Calculated properties

monoclinic LiMgCr(PO4)2 in Cm, #8
functional: r2SCAN+U
maximum local magnetic moment: 2.41 μ_B
saturation magnetization: 0.00 T
energetic preference for ferromagnetism over the lowest-lying alternative ordering: -2 meV per magnetic atom

rhombohedral Hf4CN3 in R-3m, #166, compare: mixture
functional: DFT (LDA)
LDA equilibrium volume: 11.37 Å3/atom
LDA formation energy: -1.862 eV atom⁻¹

rhombohedral CaSnN2 in R-3m, #166
functional: r2SCAN+rVV10
ΔHf: -0.70 eV atom⁻¹

orthorhombic CdGa2GeN4 in Pmn21, #31, temperature: 300
functional: Boltzmann equation in PET-MAD, on a structure that the potential relaxed and DFT didn't
relative weight of the Wigner coherence term in κ_lat at 300 K (BTE with an ML interatomic potential): 0.31 %
Γ_4ph/Γ_total of heat-carrying modes (300 K, BTE, ML potential): 2.8 %
Λ50 at 300 K (phonon BTE, MLIP): 390.9 nm
BTE-calculated a-axis lattice thermal conductivity κL at T = 300 K using a machine learning potential (MLP): 41.91 W/(m K)
lattice thermal conductivity along the b axis at 300 K from the Boltzmann transport equation with a machine-learning potential: 39.84 W/(m K)
κL along c at 300 K (MLIP-BTE): 46.89 W/(m K)

monoclinic As2Te2Se in P21/c, #14, temperature: 600, bands: hse06, carriers: electrons, doping: 19
functional: r2SCAN's bands fitted to HSE06's (with spin-orbit coupling)
HSE06 band gap of the underlying bands, including spin–orbit coupling: 1.11 eV

Ca9Mg2Si2Te7 in I4/mmm
functional: DFT-HSE06
cell volume per atom: 29.8 Å3/atom

cubic Ba6ZrO8 in Fm-3m, #225
functional: DFT-r2SCAN
K0: 80 GPa

orthorhombic Zr3GeO in Cmcm, #63
functional: phonons alone in r2SCAN, at 300 K
electron mean free path λ at 300 K (r2SCAN, with any SOC correction): 6.9 nm
intrinsic (phonon-limited) resistivity ρe-ph at T = 300 K (r²SCAN plus SOC correction, if any): 41.74 μΩ-cm

hexagonal ErCuO2 in P63/mmc, #194
functional: r2SCAN+U, harmonic
minimum Γ-point optical phonon frequency using r2SCAN with a Hubbard U correction (imaginary modes negative): 28 cm⁻¹
r2SCAN+U maximum zone-center phonon frequency without the nonanalytic correction: 734 cm⁻¹
wavenumber of the softest cell-doubling mode from r²SCAN+U (negative when imaginary): 19 cm⁻¹
r2SCAN+U most negative phonon frequency (0 if no imaginary modes): 0 cm⁻¹
highest r2SCAN+U phonon frequency: 734 cm⁻¹
average phonon frequency (r2SCAN+U): 296 cm⁻¹

trigonal ordered Ge0.5Si0.5As in P3m1, #156
functional: r2SCAN+rVV10
ΔHf: -0.05 eV atom⁻¹

cubic La3S4 in I-43d, #220, spin-orbit: if heavy
functional: DFT-r2SCAN
r2SCAN London penetration depth λL in the clean limit, including any SOC correction: 153 nm
intrinsic coherence length ξ0 (r²SCAN, SOC-corrected where applicable): 5 nm
relative spread of the superconducting gap over the Fermi surface (r2SCAN, with any SOC correction): 14 %
λep⟨(ħω)²⟩ in r²SCAN, including any correction for spin–orbit coupling: 366 meV²

Al2Te3 in Imm2
functional: DFT-HSE06
calculated min. direct gap: 1.71 eV
calculated band gap in the presence of spin-orbit coupling: 1.65 eV
experiment: Al2Te3 (phase not stated): band gap 2.5 eV; Al2Te3 (wurtzite, P63mc): optical gap 2.2 eV (300 K)

orthorhombic Sr4Sb2Se in Pbam, #55
functional: r2SCAN+rVV10
magnetic moment per atom: 0.00 μ_B/atom

hexagonal AgTaTe2 in P63mc, #186
functional: r2SCAN+rVV10
ΔHf: -0.17 eV atom⁻¹

rhombohedral Ge3Ir2Te3 in R-3, #148
functional: r2SCAN+rVV10
cell volume per atom: 22.6 Å3/atom

monoclinic LaYMgSiO6 in P21, #4
functional: MPB, on r2SCAN with the gap of HSE06
shortest anomalous-dispersion wavelength λ_min of a waveguide: 513 nm